{"compound": "tetragonal Ag1 Au1 In1 Pd1(100) surface", "space_group": "#119", "system": "4.2 Å thick", "method": "PBEsol", "surface energy [J/m²]": 1.15}